DFT results

Task: estimate the optB88-vdW//rev-vdW-DF2 result for atomic I adsorbed on Si-terminated MnP-type RhSi(011) (axes b < a < c) precovered with 20.2 Rh per nm² (1.58 nm² cell) (remark: the same calculation in rev-vdW-DF2 missed its lab check on clean surfaces).
Answer: chemisorption or physisorption energy (negative if bound) -3.57 eV and ΔE_ads relative to the clean surface (positive = weaker adsorption) -1.03 eV

Q: What does HISS give for a Cu(Mg) center in magnesium oxide MgO (M_tot = 1 μ_B at q = 0, M_tot = 0 μ_B at q = -1) (remark: such values missed their lab check)?
A: The E_em for electron capture at q = 0 (vertical, if radiative) is 1.90 eV, the E_abs for electron photoemission to the conduction band from q = -1 (vertical) is 4.92 eV, the vertical transition energy for radiative hole capture, initial charge state -1 is 2.89 eV and the E_abs for hole photoemission to the valence band from q = 0 (vertical) is 5.91 eV.

Task: estimate the HSE06 result for Si on La's site next to interstitial O in hexagonal La2O3 (space group P-3m1) (charge +2, spin 1/2, about Cs symmetry, nucleus: La with 8 O at 2.31 to 3.20 Å, 2.59 Å from the atom with the most spin, mean of 2 alike).
Answer: spin-up minus spin-down electron count in the atom's Voronoi cell -0.001 electrons, p-projected spin magnetization within the atom's PAW sphere 0.001 electrons and d-orbital spin population in the atom's PAW sphere -0.002 electrons

Task: estimate the RPBE ΔSCF on r2SCAN+rVV10 geometries result for a C atom (in CH3Al; bonded to 3 H and Al) of the adsorbed product of the step AlMe2* → AlMe* + Me* (earlier: AlMe3 monomer dissociates at its bond to Me) on bare (110)-oriented tungsten surface (surface coverage 0.88 nm⁻²) (remark: not checked against measurements; the product may have lower forms; a charge-transfer final state, so the main line may lie higher).
Answer: ΔBE(C 1s) vs. C bonded to 3 H and Al in AlMe3(g) (adsorbate-free surface work function added) -1.29 eV

Task: estimate the r2SCAN ΔSCF result for the Nb(Hf)–Sc(Hf) pair in monoclinic HfO₂ (space group P2₁/c, #14) (charge 0, atom: Nb with 7 O at 1.88 to 2.28 Å, part of the defect) (remark: such values missed their lab check, which had only other elements).
Answer: Nb 3d core-level shift with respect to Nb_Hf in the +1 charge state -0.27 eV, initial-state contribution to the Nb 3d core-level shift relative to substitutional Nb on the Hf site in charge state +1 -0.30 eV and final-state contribution to the Nb 3d core-level shift relative to Nb on the Hf site in charge state +1 0.03 eV

Task: estimate the RPBE result for Ti substituting for Mo at the coincidence interface of tetragonal MoSi2(110) with Si-terminated 3C-SiC(111) (one solute atom per 0.71 nm², matched at 4:9 surface cells, rotated by 0.1°, SiC strained by -2% and -2.3%) (remark: not checked against measurements; an idealized interface, with no sites tried inside the SiC).
Answer: minimum segregation energy over all sites, relative to a substitutional site in bulk MoSi₂ (negative if bound) -0.82 eV

Task: estimate the LDA on rescaled PBEsol geometries result for a (331)-oriented surface of titanium nitride TiN (space group Fm-3m, #225) (unreconstructed, vicinal to Ti-terminated (111), second-lowest-energy step-edge termination (PBEsol, midway chemical potentials), least-coordinated atom Ti with 2 neighbours, deficit of 0.33 N atoms per period relative to bulk and terraces) (remark: not checked against measurements).
Answer: E_vac − E_F 3.92 eV
Experiment gives TiN (Fm-3m) a work function of 3.75 eV.

Task: estimate the optB86b-vdW on r2SCAN geometries result for interstitial Pd (Pdᵢ) diffusion in vanadium aluminum carbide V₂AlC (space group P6₃/mmc, #194) (remark: not checked against measurements).
Answer: migration barrier within the (001) plane 0.41 eV, upper-bound activation energy for migration in three dimensions 9.06 eV and dissolution energy of Pd at the rate-limiting saddle point (reference: bulk palladium) 2.36 eV

Task: estimate the PBE0-D3(BJ) on r2SCAN+rVV10 geometries result for the reaction Si-OH + H2S → Si-SH + H2O of one molecule with one Si-OH bond in SiO₂ (amorphous, Si:OH = 6:1, model formula Si₃₆O₇₅H₆) (for a representative 1.61 Å bond between the Si under attack (bound to 4 O) and the leaving-group O (bound to 1 H and 1 Si, bond angle 117°)) (remark: the glass is a bond-switching model; the highest of 2 saddles; a higher saddle may lie on the way).
Answer: calculated zone-center band gap of the transition-state supercell 5.88 eV

Q: What does r2SCAN+rVV10 give for the reaction Al* + CH3OH(g) → Al(OCH3)* + H* (on O) at a top Al atom (originally bonded to 3 O) on amorphous Al₂O₃ with an unpassivated surface (1.11 nm² surface cell) (remark: not checked against measurements; one patch of a glass that a learned potential made)?
A: The energy change on ligand uptake is -2.54 eV.

Q: What does ωB97X-D3(BJ) give for the gas-phase abstraction TS for Ga(C₂H₅)₃ + Br → Ga(CH₃CH)(C₂H₅)₂ + HBr (on the doublet potential energy surface)?
A: The breaking C–H bond length is 2.75 angstrom, the C-H Mayer bond order (breaking bond) is 0.00, the r(Br–H) for the bond being formed is 1.42 angstrom and the Mayer bond order of the incipient Br···H bond is 0.95.

Task: estimate the harmonic transition-state theory on r2SCAN+rVV10//rev-vdW-DF2 result for H* release from Mo((CH₃)₃CN)2(N(CH₃)₂)2* to form Mo((CH₃)₃CN)2(CH₃NCH₂)(N(CH₃)₂)* on Mo(321) bearing a coadsorbed Al layer of 5.4 atoms per nm² (surface cell area 1.67 nm²) (remark: the same calculation in rev-vdW-DF2 missed its lab check on clean surfaces' barriers; may be too fast, as any rise to the separated fragments isn't counted).
Answer: log10 of the forward rate constant in s⁻¹ at 200 °C 9.6, log10 of the forward rate constant in s⁻¹ at 300 °C 10.3, log10 of the forward rate constant in s⁻¹ at 400 °C 10.8 and log10 of the reactive sticking coefficient at 300 °C 0.0

Q: What does RPBE on r2SCAN geometries give for Sn diffusion via vacancies in Ru-Ti compound RuTi (space group Pm-3m, #221) (on the Ru sublattice, in a pair with one Ru vacancy) (remark: not checked against measurements; a structure wasn't relaxed in its final electronic state; an upper bound; activation energies built on it missed their lab check)?
A: The barrier to long-range 3D migration is 3.87 eV and the E_saddle,max (solute hops) − E_min (solute–vacancy pair) is 1.27 eV.

Q: What does rev-vdW-DF2 give for the band of the Ge-H stretch of GeH bonded to three Ge (4 modes per cell) at the reacting site before the step S-H* + HfCl4 → S-HfCl3* + HCl on fully passivated Ge(100)-2×1 with one SH on each dimer atom along one side of the row and one H on each along the other (cell area 1.3 nm²)?
A: The mean length of the bonds involved in the stretch is 1.554 angstrom.

Q: What does r2SCAN give for interstitial H near the interface of ZrO2/SiO2 on Si(001) (1.4 Å into the amorphous SiO2 from interface 2, the first interface of SiO2 with ZrO2, bonded to 1 O at charge +1, bonded to 3 Zr at charge -1) (remark: one site in one model; its depth differs with its charge; the same calculation in HSE06 missed its lab check)?
A: The +1/-1 CTL with respect to the VBM of Si is 0.53 eV.

Task: estimate the r2SCAN result for a Ga atom (bonded to 5 O; 3.37 Å from the defect) at an O vacancy (charge +2; the missing O was bonded to 2 Ga and 2 Zn; nearest metals Ga at 2.1 Å, Zn at 2.2 Å, Zn at 2.5 Å, Ga at 2.6 Å and Ga at 3.4 Å) in a-InGaZnO (In:Ga:Zn = 1:2:1) (remark: not checked against measurements; a learned potential made the glass; without the cell's charged background, about 0.2 eV higher per unit of positive charge; with the core hole its sign may differ).
Answer: initial-state Ga 1s core-level binding energy shift relative to the Ga average in the defect-free film 0.27 eV and initial-state chemical shift of the Ga 1s XPS binding energy from the same atom's defect-free value 0.17 eV

Q: What does optB88-vdW//rev-vdW-DF2 give for the elementary step CH₃C(O)₂CHC(O)O* + O* → CH₃C(O)₂CC(O)O* + OH* on Rh(100) (remark: not checked against measurements)?
A: The reaction energy with each species adsorbed separately is 0.12 eV.

Task: estimate the LAK on r2SCAN geometries result for a Ga atom (bonded to 4 O; 3.20 Å from the defect) at interstitial H (charge -1; as a hydroxyl; nearest metals Zn at 2.4 Å, Ga at 2.5 Å, Ga at 2.6 Å, Zn at 2.7 Å and Ga at 3.0 Å) in amorphous ternary oxide containing gallium and zinc in a mole ratio of 1 to 1 (remark: such values missed their lab check; a learned potential made the glass; metals trap two of the electrons; includes a lasting rearrangement of the glass; the sign means little, as η is near 1).
Answer: C_Q(⁷¹Ga) -25.7 MHz

Task: estimate the r2SCAN+rVV10 result for a vacuum-separated ZrO₂ (001) slab containing 6 cation layers and constructed from the monoclinic structure (space group P21/c) (2×1 cell, bare, 1 Hf_Zr per 54 Å² cell, dopants in the middle layers) (remark: not checked against measurements).
Answer: solution energy (taking up monoclinic HfO2 and giving off monoclinic ZrO2) 0.024 eV per Hf and magnitude of the change in the vacuum-level step ΔE_vac due to doping 0.01 eV

Q: What does LAK on r2SCAN geometries give for a Zn atom (bonded to 4 O; to 5 O without the defect; 2.85 Å from the defect) at an O vacancy holding two H (charge 0; as two H on metals; the missing O was bonded to 2 In and 2 Zn; nearest metals In at 2.2 Å, In at 2.2 Å, Zn at 2.4 Å, Zn at 3.1 Å and Zn at 3.1 Å) in a-InGaZnO (In:Ga:Zn = 2:1:3) (remark: such values missed their lab check; a learned potential made the glass)?
A: The ⁶⁷Zn C_Q is -17.3 MHz.

Task: estimate the r2SCAN result for Cl-doped Zn₂SnO₄ (P₄₁₂₂) with 1.56% of the O sites substituted (7.7×10²⁰ cm⁻³) (periodic array of neutral dopants, site beside 3 Zn and 1 Sn, at the undoped r2SCAN lattice, no spin-orbit coupling) (remark: not checked against measurements).
Answer: doped-to-undoped band velocity ratio at the Fermi surface, corrected for supercell band folding 0.99, band-unfolding weight on the Fermi surface 98 %, projection of the band onto Cl atoms at the Fermi surface 1.0 % and projection of the pristine host band onto the atom the dopant replaces, at the Fermi surface 0.8 %

Task: estimate the r2SCAN result for the Zn(Ga)–V(Ga) pair in gallium nitride GaN (M_tot = 3 μ_B at q = -1, M_tot = 2 μ_B at q = -2) (remark: the spin is unsure; the pair isn't bound at some charges; such values missed their lab check).
Answer: photoluminescence linewidth at 0 K for recombination of a conduction-band electron with the defect in charge state -1 0.34 eV and PL FWHM (0 K, hole capture, initial charge -2) 0.33 eV

Q: What does PBE0-D3(BJ)//ωB97X-D3(BJ) give for the insertion reaction SiH(CH₃)₃ + SiHCl → CH₃SiH(CH₃)SiHClCH₃ in the gas phase?
A: The ΔH_r(T = 298 K) is -209.4 kJ/mol.

Q: What does rev-vdW-DF2 give for chd adsorbed on Ir(111) precovered with 2.9 CH₂CHCH₂ per nm² (1.03 nm² cell, chd: 1,3-cyclohexadiene) (remark: the layer rearranges into a higher form than its reference, and a lower one may exist)?
A: The q_ads (Bader) is -0.19 e, the change in surface work function after adsorption is 0.02 eV and the wavenumber of the stiffest harmonic adsorbate mode is 3094 cm-1.